First-principles data

crystal & space group & case & theory & bulk modulus B0 [GPa] \\
\hline
UW2B6 & R-3m & - & DFT-r2SCAN & 286 \\
CoRuAl2 & Fm-3m, no. 225 & - & DFT-r2SCAN & 209 \\
Ni11Ga9 & P4/m & no spin & DFT-r2SCAN & 175 \\
FeNiB & P4/mbm & - & DFT-r2SCAN & 238 \\
NiGeS & Pca21 & - & r²SCAN+rVV10 & 131 \\
KF3 & Pnma, no. 62 & - & r²SCAN+rVV10 & 28 \\
Rh2Te & I4/mmm, no. 139 & - & DFT-PBE & 155 \\
CsBa7Ge3Bi & Pm & - & r²SCAN+rVV10 & 22 \\
KHg2TlAs2 & P21/m, no. 11 & - & r²SCAN+rVV10 & 45 \\
Li4EuNbN4 & P2/m, no. 10 & - & DFT-r2SCAN & 114 \\
CrMoF6 & Fm-3m, no. 225 & - & DFT-r2SCAN & 114 \\
Mo2NiB2H & P4/mbm, no. 127 & - & DFT-r2SCAN & 305 \\
Sc2CoGe2 & C2/m, no. 12 & - & DFT-r2SCAN & 111 \\
RhPtGe & Pnma, no. 62 & - & DFT-r2SCAN & 212 \\
UGeO4 & I41/a, no. 88 & - & r²SCAN+U & 189 \\
V5Re2B8 & Immm, no. 71 & - & DFT-PBE & 303 \\
LaLuAl2O6 & Pmc21, no. 26 & - & DFT-r2SCAN & 203 \\
Nb3Co3Sb4 & I-43d, no. 220 & - & r²SCAN+rVV10 & 162 \\
Ba2CdPb & Fm-3m, no. 225 & - & r²SCAN+rVV10 & 28 \\
CeInGaH & P3m1, no. 156 & - & DFT-r2SCAN & 62 \\
NaCa4(BO3)3 & Ama2, no. 40 & - & DFT-r2SCAN & 91 \\
MnPdAs & Pnma & - & DFT-r2SCAN & 116 \\
ZrCoGa5 & P4/mmm, no. 123 & - & DFT-r2SCAN & 120 \\
TlF2 & P21/c, no. 14 & - & r²SCAN+rVV10 & 38 \\
MgBe4O5 & I-4 & - & DFT-r2SCAN & 199 \\
ordered Hf0.5Zr0.5O & P-6, no. 174 & - & DFT-r2SCAN & 218 \\
Ni3Al2 & R-3m & - & DFT-r2SCAN & 185 \\
ScSbTe & P4/nmm, no. 129 & - & r²SCAN+rVV10 & 71 \\
LuOI & R-3m, no. 166 & - & r²SCAN+rVV10 & 42 \\
WCo2Ir4Ga & P4/mmm & no spin & DFT-r2SCAN & 306 \\
BaMn2As2 & I4/mmm & - & DFT-r2SCAN & 50 \\
ZrMoP4 & Cm, no. 8 & - & DFT-r2SCAN & 148 \\